Task: estimate the r²SCAN result for Cu3Sn in P63/mmc.
Answer: α_V/3 at room temperature (r2SCAN, full QHA) 22.2 ppm/°C and proportion of the positive part of the thermal expansion coefficient α at room temperature cancelled by phonons with Grüneisen parameter γ < 0, from the r2SCAN functional 0.00 %
In experiments on Cu3Sn (phase not stated), the linear thermal expansion coefficient is 18.4 10⁻⁶/K (298 to 373 K).

Task: estimate the HSE06 result for Cu2SiTe3 in Cmc21.
Answer: theoretical E_g^dir 1.44 eV, ρ 5.65 g cm⁻³ and E_compound − E_competing phases 6 meV atom⁻¹
As measured, Cu2SiTe3 (cubic or tetragonal) has a density of 5.47 g/cm³ (300 K).

Task: estimate the r²SCAN result for an Y5Ge6(131) slab in Cmmm.
Answer: work function φ 3.8 eV

Task: estimate the r²SCAN result for CaAlSiH in P3m1.
Answer: bulk modulus K 58 GPa

Task: estimate the r2SCAN+rVV10 result for TlBi3Te2I6 in P-1.
Answer: ρ 6.23 g cm⁻³, E_compound − E_competing phases 33 meV atom⁻¹ and crystal binding energy relative to isolated atoms 2.44 eV/atom

Task: estimate the r²SCAN result for the (111) face of dicalcium plumbide (Ca2Pb) in Pnma.
Answer: surface energy γ 0.7 J m⁻²

Q: What does r2SCAN+U give for SrLa2MoO6 in P2_1/c?
A: The modulus of rigidity (G) is 50 GPa and the elastic modulus (E) is 133 GPa.

Q: What does r²SCAN give for LiTi3C2O2 in R-3m?
A: The bulk modulus K is 184 GPa.

Q: What does HSE06 give for Nd2SiO5 in P21/c (remark: 4f levels left out)?
A: The theoretical E_g is 6.4 eV.

Q: What does r²SCAN give for LaAlN2 in I-42d?
A: The cell volume per atom is 14 Å³ per atom.

Task: estimate the r²SCAN result for magnesium aluminium oxide spinel in Fd-3m (temperature: 300).
Answer: lattice thermal conductivity κ_L in the c direction at room temperature from the phonon BTE with the r2SCAN functional 35.79 W m-1 K-1 and ratio of lattice thermal conductivity to coefficient of linear thermal expansion at room temperature (r2SCAN) 6.29 MW/m
Measurements on it find a thermal conductivity of 0.15 W/(cm K) (spinel, single crystal, 298 K).

Task: estimate the r²SCAN result for Sc4AlB6 in Cmmm (spin-orbit: if heavy).
Answer: lowest principal value of ρ_e-ph at room temperature from r2SCAN with any correction for spin-orbit interaction 13.95 uOhm cm, resistivity anisotropy ρ_max/ρ_min (r2SCAN, with any spin-orbit correction) 5.27, Ziman resistivity ρ_e-ph at T = 77 K 0.82 uOhm cm, phonon-limited TCR at room temperature (r2SCAN, including any SOC correction) 0.523 % per K, electron transport relaxation time τ_tr at room temperature (Drude model, r2SCAN, incl. any SOC correction) 17.0 fs and ω_p (r2SCAN + SOC correction, if any) 3.59 eV

Task: estimate the r2SCANh result for LuO(NO3) in I-4.
Answer: enthalpy of formation -1.6 eV/atom

Task: estimate the r²SCAN result for Ti2CdN in P6_3/mmc (spin-orbit: if heavy).
Answer: lowest principal value of ρ_e-ph at room temperature from r2SCAN with any correction for spin-orbit interaction 19.82 uOhm cm, resistivity anisotropy ρ_max/ρ_min (r2SCAN, with any spin-orbit correction) 1.47, r2SCAN Ziman electron-phonon resistivity at 77 K, SOC-corrected where applicable 2.22 uOhm cm, phonon-limited TCR at room temperature (r2SCAN, including any SOC correction) 0.417 % per K, electron transport relaxation time τ_tr at room temperature (Drude model, r2SCAN, incl. any SOC correction) 15.2 fs and unscreened plasma frequency ω_p from the r²SCAN functional 3.81 eV

Task: estimate the r2SCAN+rVV10 result for Sr2SbI in R-3m.
Answer: bulk modulus K 26 GPa

Task: estimate the r²SCAN result for Li5CoN4 in P4/m.
Answer: ρ 3.22 g cm⁻³, E_compound − E_competing phases 114 meV atom⁻¹, crystal binding energy relative to isolated atoms 3.46 eV/atom and N(E_F) 0.06 per eV per atom

Task: estimate the r²SCAN result for VRuIr6 in Fm-3m.
Answer: magnetic moment 0.1 μB per atom

Q: What does Boltzmann equation in PET-MAD, on a structure that the potential relaxed and DFT didn't give for Ag2Sn2Ge3P6 in I-42m (temperature: 300)?
A: The orientationally averaged κ_ph at room temperature from the BTE with MLIP force constants is 0.82 W m-1 K-1, the BTE-calculated κ_latt in the direction of easiest heat flow at room temperature (ML interatomic potential) is 0.84 W m-1 K-1, the lattice thermal conductivity along the least conductive direction at room temperature (BTE, machine-learned potential) is 0.76 W m-1 K-1, the lattice thermal conductivity anisotropy ratio κ_max/κ_min at room temperature (BTE, machine-learned potential) is 1.10, the isotopically pure mean κ_L at room temperature (MLIP, BTE) is 0.82 W m-1 K-1 and the average fractional linewidth Γ/ω at room temperature from the phonon BTE with an ML potential is 2.30 %.

Task: estimate the r2SCAN with independent particles and HSE06's gap, where absorption reaches 1 per μm result for Ga5As5H5I2BrCl2 in P3m1 (remark: 0.37 eV above the gap).
Answer: photon energy at α = 1 × 10⁴ cm⁻¹ 1.78 eV

Q: What does r²SCAN give for an Ag2CdGeS4(001) slab in I-42m (remark: may be polar)?
A: The surface energy γ is 1.1 J m⁻².

Task: estimate the r²SCAN result for SnTa2MoSe3S3 in P6_3.
Answer: cell volume per atom 22 Å³ per atom

Q: What does r²SCAN give for the (211) surface of LaIrSb3 in Pbcm?
A: The surface energy γ is 0.8 J m⁻².

Q: What does r²SCAN give for an ε-bismuth sesquioxide(110) slab?
A: The surface energy γ is 0.2 J m⁻².

Task: estimate the r2SCAN+U result for GaVO3 in R-3.
Answer: cell volume per atom 10 Å³ per atom